First-principles data

1. RuCoCu, slab cut parallel to the (101̄0) plane, approximately 9 Å thick, with Pd on the outermost Cu sites: r2SCAN DOS near EF (about ±0.2 eV) 0.828 states/eV per atom, spin polarisation in the vicinity of the Fermi level -17.79 %, largest atomic spin magnetic moment 2.126 Bohr magnetons
2. tetragonal CuHg₂BS₄ [I4̄]: PET-OMAD-S (machine-learned potential) Voigt–Reuss–Hill shear modulus 26.02 GPa, Hill Young's modulus EH 70.48 GPa, C11 107.4 GPa, C12 72.12 GPa, C13 70.42 GPa, C33 90.03 GPa
3. TbRu4P12 [Im-3], neutral P vacancy, 34-atom cell: PBEsol DOS near EF (about ±0.4 eV) 0.572 states/eV per atom, spin polarisation in the vicinity of the Fermi level -60.83 %, cell spin magnetic moment 11.91 Bohr magnetons, largest atomic spin magnetic moment 5.788 Bohr magnetons
4. orthorhombic PtPd₂Ni₅ [Pmm2]: EV93 DOS near EF (about ±0.4 eV) 1.372 states/eV per atom, spin polarisation in the vicinity of the Fermi level -64.89 %, largest atomic spin magnetic moment 0.821 Bohr magnetons
5. Mn2Te3 [P63/mcm]: HLE17 magnetization M 1.5 Bohr magnetons per atom
6. tetragonal VNi₆Si [P4/mmm], neutral vanadium antisite on the nickel site (next to 8 Ni, 2 Si and 2 V), supercell of 32 atoms: r2SCAN average nearest-neighbor outward relaxation at the defect site 0.028 angstrom, maximum displacement of a host atom from its unrelaxed position 0.056 angstrom
7. trigonal LiBa₃Ru₂O₉ [P3̄m1], V_Ba× center (site 2 of 2), supercell of 30 atoms: HSE06 DOS near EF (about ±0.4 eV) 0.402 states/eV per atom
8. rhombohedral ordered In₁.₅Ga₁.₅Se₄ [R3̄m], Ga_Se× center (next to 1 Ga and 3 In), supercell of 28 atoms: AM05 DOS near EF (about ±0.4 eV) 0.251 states/eV per atom
9. rhombohedral Ti₄BiSb₃ [R3]: MS2 (remark: doubtful: it includes the strain energy of another functional's geometry) enthalpy of formation -0.5 eV per atom
10. monoclinic ordered BaAs₂.₅P₀.₅ [Cm]: HSE06 Voigt–Reuss–Hill shear modulus 22.01 GPa, Hill Young's modulus EH 55.53 GPa, energy relative to the composition-weighted average of BaP₃ and BaAs₃ in their C2/m forms 5.630 meV per atom, Hill-averaged Poisson ratio 0.262, speed of sound (longitudinal, polycrystalline) 3.647 km s⁻¹, polycrystalline transverse sound velocity 2.072 km s⁻¹
11. Ca2Ir2GeSi [P4mm]: HSE12s DOS near EF (about ±0.4 eV) 0.395 states/eV per atom
12. SrCaRhGa, slab cut parallel to the (112̄0) plane, ~11 Å thick, indexed on the ordered crystal's axes: r2SCAN calculated energy band gap 0.0 eV